Crystal  Space group  System  Theory  Remark  Result
Pt<sub>2</sub>NiCu<sub>3</sub>  C2/m, #12  iron incorporated on the platinum sublattice, 1 out of 12  r2SCAN  doubtful: the run may have ended in a false, metastable or unconverged electronic or spin state  spin polarisation in the vicinity of the Fermi level -8.37 %; M<sub>tot</sub> per cell 3.707 Bohr magnetons
InAu<sub>3</sub>Sn (100)  Pmmn, #59  7.4 Å thin film  SevenNet-l3i5 (machine-learned potential)  -  surface formation energy 0.46 J m-2
Ni<sub>5</sub>Si<sub>2</sub>  Cccm, #66  neutral silicon vacancy, cell size N<sub>atoms</sub> = 28  r²SCAN+rVV10  -  mean density of states in a window of roughly ±0.4 eV centred on E<sub>F</sub> 0.713 states/eV per atom
VRh<sub>2</sub> (100)  Pnma, #62  10.3 Å thin film  PBEsol  -  work function Φ 4.53 eV
ScAgGa  P-6m2, #187  neutral hydrogen interstitial, cell size N<sub>atoms</sub> = 36  PBEsol  -  mean density of states in a window of roughly ±0.4 eV centred on E<sub>F</sub> 0.588 states/eV per atom
cesium hexabromotungstate(IV)  Fm-3m, #225  (110) surface plane, 11.2 Å thin film  HSE06  -  ionization potential (IP) 4.90 eV
breyite (calcium metasilicate)  -  bismuth incorporated on the calcium sublattice (site 1 of 3), 1 out of 6  PBEsol  doubtful: the cell isn't fully relaxed  M<sub>tot</sub> per cell 1 Bohr magnetons; largest local spin magnetic moment μ<sub>spin</sub> 0.238 Bohr magnetons
MnFeCoPt  P4mm, #99  nickel incorporated on the manganese sublattice (next to 1 Co, 8 Fe and 5 Mn), Ni doping level: 16.7%  r2SCAN  -  mean density of states in a window of roughly ±0.4 eV centred on E<sub>F</sub> 0.683 states/eV per atom; spin polarisation in the vicinity of the Fermi level -29.08 %; M<sub>tot</sub> per cell 47.85 Bohr magnetons; largest local spin magnetic moment μ<sub>spin</sub> 3.561 Bohr magnetons
Ir<sub>3</sub>Ni  P4/mmm, #123  -  PET-OMat-S (machine-learned potential)  -  C44 206.2 GPa; polycrystalline Poisson's ratio ν (Hill average) 0.259; longitudinal acoustic velocity (polycrystalline average) 5.177 km s⁻¹; v<sub>t</sub> (polycrystal) 2.952 km s⁻¹; θ<sub>D</sub> from elastic constants 408.9 K
BaPtGa (100)  P4/nmm, #129  11.6 Å thin film  HSE12s  doubtful: it includes the strain energy of another functional's geometry  surface formation energy 0.65 J m-2
HfMoSb  I4/mmm, #139  neutral hafnium on the molybdenum site, cell size N<sub>atoms</sub> = 30  r2SCAN  -  mean density of states in a window of roughly ±0.4 eV centred on E<sub>F</sub> 0.338 states/eV per atom
La2CdZnAs2O2  P-4m2  -  r²SCANh+SOC  -  calculated maximum gap around the Fermi energy 1.664 eV; calculated HOMO-LUMO gap 1.664 eV
SrNiF<sub>6</sub> (11-20)  R-3m, #166  10.7 Å thin film  r2SCAN  -  CBM depth below vacuum 7.58 eV
CaCo<sub>3</sub>B<sub>2</sub>  P6/mmm, #191  neutral carbon interstitial, 36 atoms per supercell, pure elements as reference  LDA  doubtful: it includes the strain energy of another functional's geometry  defect formation energy 1.49 eV
Mg3Sc4Rh  P4/mmm  (110) surface, 6.9 Å film  PBEsol  -  surface formation energy 1.19 J m-2
Cu<sub>2</sub>NiSnO<sub>4</sub>  P2/m, #10  zinc incorporated on the copper sublattice (site 1 of 2), 1 out of 8  r2SCAN  -  lattice constant a 5.346 angstrom; lattice parameter b 3.165 angstrom; lattice constant c 6.068 angstrom; ⟨d<sub>NN</sub>⟩ (dopant site, 2-fold coordination) 1.863 angstrom; change in average atomic volume 1.115 %